DFT results

Task: estimate the DFT (r2SCAN) result for Tb3Ga8 (space group Immm).
Answer: density 7.86 g/cm^3, energy above the convex hull of competing phases 16 meV atom⁻¹ and total density of states (TDOS) at E_F 0.26 per eV per atom

Task: estimate the r2SCAN+rVV10 result for ZnIn2Te4 (space group P2/m).
Answer: density 5.83 g/cm^3, energy above the convex hull of competing phases 49 meV atom⁻¹ and cohesive energy of the solid 2.85 eV/atom
Experimentally, ZnIn2Te4 (defect chalcopyrite, I-4) has a density of 5.83 g/cm³.

Q: What does r2SCAN+rVV10 give for tetragonal K4 O4 Ru1 (space group I4/m, tetragonal)?
A: The density is 3.37 g/cm^3, the energy above the convex hull of competing phases is -31 meV atom⁻¹ and the cohesive energy of the solid is 3.87 eV/atom.

Q: What does r2SCAN+U give for orthorhombic Be1 Ga2 O4 (space group Pnma, orthorhombic)?
A: The density is 5.59 g/cm^3 and the energy above the convex hull of competing phases is 7 meV atom⁻¹.